Computed values

[DFT (r2SCAN)] BaAgSF (No. 129): average volume per atom = 21.1 Å³/atom
[r²SCAN+rVV10] BaSI (No. 12): average volume per atom = 35.7 Å³/atom
[DFT (r2SCAN)] Ni2V8O15 (C2/c): max. atomic moment = 1.51 μ_B, spontaneous magnetization = 0.48 T, absolute value of the spin polarization at E_F = 100 %, energy of the lowest non-ferromagnetic order relative to the ferromagnetic state = -43 meV per magnetic atom
[r²SCAN+U] CuV6O15 (No. 8) (remark: the magnetic order is undecided): net spin moment = 0.05 μB/atom
[r²SCAN+DMFT at 600 K with a fixed double counting, paramagnetic] CoNi3 (No. 166): DMFT spectral gap in the paramagnetic state = 0.0 eV, largest instantaneous local magnetic moment along one axis from DMFT = 1.59 μ_B, maximum persistent local moment μ_loc (one Cartesian component, paramagnetic DMFT) = 0.76 μ_B
[hybrid DFT (HSE06)] Cd2MnTe3 (I-4m2): theoretical bandgap = 2.09 eV
[a learned potential, quasi-harmonic to first order, on a structure that the potential relaxed and DFT didn't] Hf4CN3 (No. 166): linear thermal expansion coefficient α_c at 300 K calculated with a machine learning interatomic potential = 6.0 ×10⁻⁶ K⁻¹
[DFT (r2SCAN)] TlCrTe2 (P-3m1): bulk modulus B = 40 GPa